Calculated properties

[LAK on r²SCAN geometries] amorphous ternary oxide containing indium and zinc in a mole ratio of 1 to 3, Zn atom (bonded to 4 O at 1.92 to 2.02 Å) (the lower in coupling of 2 such), defect-free, melt-quenched sample 6 (remark: such values missed their lab check; a learned potential made the glass): ⁶⁷Zn NMR quadrupolar coupling parameter C_Q = 7.3 MHz
[r²SCAN] a-InGaZnO (In:Ga:Zn = 1:1:2), Zn atom (bonded to 4 O; 3.67 Å from the defect) at interstitial H (charge -1; as H on metal; nearest metals Ga at 1.7 Å, Zn at 2.2 Å, In at 2.2 Å, Zn at 2.8 Å and In at 3.1 Å) (remark: such values missed their lab check; a learned potential made the glass; usually not the lowest form at this charge): ⁶⁷Zn NMR quadrupolar coupling parameter C_Q = 16.5 MHz, quadrupole asymmetry parameter η = 0.46
[r²SCAN] amorphous ternary oxide containing gallium and zinc in a mole ratio of 5 to 1, Zn atom (bonded to 4 O; to 5 O without the defect; 2.39 Å from the defect) at an O vacancy with one H 2.2 Å away (charge -1; as H on metal; the missing O was bonded to 2 Ga and 1 Zn; the metals nearest to the vacant site are Ga at 1.4 Å, Ga at 1.6 Å, Zn at 2.4 Å, Ga at 2.7 Å and Zn at 3.1 Å) (remark: such values missed their lab check; a learned potential made the glass; metals trap two of the electrons): ⁶⁷Zn NMR quadrupolar coupling parameter C_Q = 30.6 MHz, quadrupole asymmetry parameter η = 0.15
[LAK on r²SCAN geometries] amorphous In-Ga-Zn oxide (In:Ga:Zn = 5:1:6), Zn atom (bonded to 4 O; 3.74 Å from the defect) at an O vacancy with one H 2.7 Å away (charge -1; as H on metal; the missing O was bonded to 1 In, 1 Ga and 1 Zn; the metals nearest to the vacant site are Ga at 1.6 Å, Zn at 1.7 Å, In at 2.3 Å, Zn at 3.2 Å and Zn at 3.7 Å) (remark: such values missed their lab check; a learned potential made the glass; it may ionize in a larger cell; metals trap two of the electrons, and in HSE06 such forms are almost never as stable as charge +1): ⁶⁷Zn NMR quadrupolar coupling parameter C_Q = 28.9 MHz
[r²SCAN with semicore states] amorphous ternary oxide containing gallium and zinc in a mole ratio of 1 to 5, Zn atom (bonded to 4 O at 1.96 to 2.12 Å) (the higher in coupling of 2 such), defect-free, melt-quenched sample 4 (remark: such values missed their lab check; a learned potential made the glass): ⁶⁷Zn NMR quadrupolar coupling parameter C_Q = 40.2 MHz
[LAK on r²SCAN geometries] amorphous ternary oxide containing indium and zinc in a mole ratio of 5 to 1, Zn atom (bonded to 4 O at 1.89 to 2.02 Å), defect-free, melt-quenched sample 5 (remark: such values missed their lab check; a learned potential made the glass): ⁶⁷Zn NMR quadrupolar coupling parameter C_Q = -23.5 MHz
[r²SCAN] non-crystalline InGaZnO4, Zn atom (bonded to 4 O; to 3 O without the defect; 3.34 Å from the defect) at an O vacancy (charge +2; the missing O was bonded to 4 Zn; nearest metals Zn at 2.3 Å, Zn at 2.4 Å, Zn at 2.4 Å, Zn at 3.3 Å and Zn at 3.4 Å) (remark: such values missed their lab check; a learned potential made the glass): ⁶⁷Zn NMR quadrupolar coupling parameter C_Q = -32.5 MHz, quadrupole asymmetry parameter η = 0.80
[LAK on r²SCAN geometries] amorphous ternary oxide containing indium and zinc in a mole ratio of 1 to 5, Zn atom (bonded to 4 O; 2.78 Å from the defect) at interstitial H (charge -1; as H on metal; nearest metals Zn at 1.7 Å, In at 1.9 Å, Zn at 2.7 Å, Zn at 2.8 Å and Zn at 3.0 Å) (remark: such values missed their lab check; a learned potential made the glass; usually not the lowest form at this charge; includes a lasting rearrangement of the glass): ⁶⁷Zn NMR quadrupolar coupling parameter C_Q = -19.4 MHz
[LAK on r²SCAN geometries] amorphous ternary oxide containing gallium and zinc in a mole ratio of 1 to 1, Zn atom (bonded to 4 O; 2.90 Å from the defect) at interstitial H (charge +1; as a hydroxyl; nearest metals Ga at 2.4 Å, Ga at 2.4 Å, Zn at 2.5 Å, Zn at 2.6 Å and Zn at 2.9 Å) (remark: such values missed their lab check; a learned potential made the glass): ⁶⁷Zn NMR quadrupolar coupling parameter C_Q = 26.9 MHz
[LAK on r²SCAN geometries] amorphous ternary oxide containing indium and zinc in a mole ratio of 1 to 2, Zn atom (bonded to 4 O; 3.28 Å from the defect) at interstitial H (charge +1; as a hydroxyl; nearest metals Zn at 2.3 Å, Zn at 2.5 Å, In at 2.7 Å, In at 2.7 Å and In at 2.7 Å) (remark: such values missed their lab check; a learned potential made the glass): ⁶⁷Zn NMR quadrupolar coupling parameter C_Q = 18.0 MHz
[LAK on r²SCAN geometries] a-InGaZnO (In:Ga:Zn = 1:3:6), Zn atom (bonded to 4 O; 3.81 Å from the defect) at an O vacancy (charge +2; the missing O was bonded to 2 Ga and 1 Zn; nearest metals Ga at 2.0 Å, Zn at 2.5 Å, Zn at 3.1 Å, Ga at 3.2 Å and Zn at 3.4 Å) (remark: such values missed their lab check; a learned potential made the glass; includes a lasting rearrangement of the glass): ⁶⁷Zn NMR quadrupolar coupling parameter C_Q = -21.9 MHz
[HSE06 on r²SCAN geometries] amorphous ternary oxide containing gallium and zinc in a mole ratio of 1 to 2, Zn atom (bonded to 4 O; 3.41 Å from the defect) at an O vacancy holding two H (charge +2; as one H on metal and a hydroxyl; the missing O was bonded to 1 Ga and 3 Zn; nearest metals Ga at 1.7 Å, Zn at 2.1 Å, Zn at 2.3 Å, Zn at 2.9 Å and Ga at 3.4 Å) (remark: such values missed their lab check; a learned potential made the glass): ⁶⁷Zn NMR quadrupolar coupling parameter C_Q = 31.2 MHz
[LAK on r²SCAN geometries] a-InGaZnO (In:Ga:Zn = 2:1:3), Zn atom (bonded to 3 O; 3.80 Å from the defect) at an O vacancy holding one H (charge +1; as H on metal; the missing O was bonded to 3 In and 1 Zn; nearest metals In at 2.0 Å, In at 2.1 Å, Zn at 2.5 Å, In at 2.6 Å and Zn at 3.2 Å) (remark: such values missed their lab check; a learned potential made the glass): ⁶⁷Zn NMR quadrupolar coupling parameter C_Q = 51.3 MHz
[HSE06 on r²SCAN geometries] a-InGaZnO (In:Ga:Zn = 4:1:1), Zn atom (bonded to 4 O; 2.87 Å from the defect) at an O vacancy (charge +2; the missing O was bonded to 2 In and 1 Zn; nearest metals In at 2.3 Å, Zn at 2.4 Å, In at 2.6 Å, Zn at 2.9 Å and In at 3.1 Å) (remark: such values missed their lab check; a learned potential made the glass): ⁶⁷Zn NMR quadrupolar coupling parameter C_Q = 10.9 MHz
[r²SCAN] a-InGaZnO (In:Ga:Zn = 1:2:1), Zn atom (bonded to 5 O; 3.97 Å from the defect) at an O vacancy (charge 0; the missing O was bonded to 1 In and 2 Ga; nearest metals Ga at 1.6 Å, In at 1.9 Å, Ga at 2.4 Å, Zn at 2.8 Å and In at 3.6 Å) (remark: such values missed their lab check; a learned potential made the glass): ⁶⁷Zn NMR quadrupolar coupling parameter C_Q = 12.1 MHz, quadrupole asymmetry parameter η = 0.84
[LAK on r²SCAN geometries] a-InGaZnO (In:Ga:Zn = 2:1:1), Zn atom (bonded to 4 O and 1 H; to 4 O without the defect; 2.07 Å from the defect) at an O vacancy holding one H (charge -1; as H on metal; the missing O was bonded to 1 Ga and 2 Zn; nearest metals Zn at 1.6 Å, Ga at 1.6 Å, Zn at 2.6 Å, Zn at 2.7 Å and Zn at 3.4 Å) (remark: such values missed their lab check; a learned potential made the glass; it may ionize in a larger cell; metals trap two of the electrons, and in HSE06 such forms are almost never as stable as charge +1; the sign means little, as η is near 1): ⁶⁷Zn NMR quadrupolar coupling parameter C_Q = 17.1 MHz